Calculated properties

[PBEsol] RP Sr4Ti3O10, (001) film at 0% biaxial strain, space group Cmce (remark: not checked against measurements): strain energy referenced to the fully relaxed, stress-free cell = 0.0 meV per formula unit, mean in-plane stress (positive for tension) = 0.0 GPa
[r2SCAN] β-trisilicon tetranitride, Mg_Si-H_i, charge -1, C1 symmetry, local vibrational mode: the 3rd highest of 3 found about its light atoms, mostly of atoms other than the defect's H, in a phonon gap (remark: its lab check passed, but had no case like this; further local modes may be missing; may lie within the host's longitudinal optical band): Δω_harm (¹⁴N → ¹⁵N at an N site 1.04 Å from the defect H) = -12.3 cm⁻¹
[scalar-relativistic ωB97M-V] isolated neutral Na–Xe diatomic system, lowest-lying state found, central collision (b = 0), energy in the centre-of-mass frame (remark: not checked against measurements): r_min(E = 1000 eV) = 0.524 Å
[r²SCAN+rVV10 with HSE06 band edges] 2H-MoS2 (space group P63/mmc), As on S's site (remark: this method missed its lab check): highest stable defect charge state = 0.00 e, minimum stable charge state = -1 e
[r2SCAN] orthorhombic HfZrO4 (hafnium zirconate) (space group Cmmm), C_i: Bader charge of the C atom in charge state +4 = 1.99 e, Bader charge of the C atom in charge state +2 = 1.20 e, Bader charge of the C atom in charge state 0 = 0.13 e, Bader charge of the C atom in charge state -2 = -0.98 e
[r²SCAN ΔSCF on r²SCAN+rVV10 geometries] bare a-InGaZnO4, C atom (bonded to 2 H, C and In, and to Zn of the surface) of intact adsorbed InEt3, coverage = 0.86/nm2 (remark: not checked against measurements; one small patch, and a learned potential made the glass; at best metastable, as a reacted form is lower): core-level C 1s binding-energy shift (relative to C bonded to 2 H, C and In in gaseous InEt3) = 0.36 eV, initial-state part of the C 1s shift (relative to C bonded to 2 H, C and In in gaseous InEt3) = 1.60 eV, final-state (screening) part of the C 1s shift (relative to C bonded to 2 H, C and In in gaseous InEt3) = -1.24 eV
[HSE06] substitutional O2 on the Se site in freestanding single-layer 1T-HfSe2 (remark: depends on the cell's size; the same atoms are lower as another defect; not checked against measurements): formation energy of the neutral defect relative to gas-phase O2 and solid Se = -4.02 eV
[r²SCAN+rVV10] bare GaN(10-10) slab, etch step CH3F(g) → CH3 (on 1 N) + F (on 1 Ga) (CH3F breaking its C-F bond), 0.99 nm² slab model (remark: not checked against measurements): reaction barrier measured from the adsorbed initial state = 1.25 eV, ΔE‡ measured from the separated reactants = 0.57 eV, back-reaction barrier = 3.51 eV